Calculated properties

r2SCAN run on hexagonal GaFe2B (P-6m2, No. 187) finished: bulk modulus B = 151 GPa
r2SCAN+U run on triclinic Fe7ZnO12 (P-1, No. 2) finished: mass per unit volume = 5.31 g/cm^3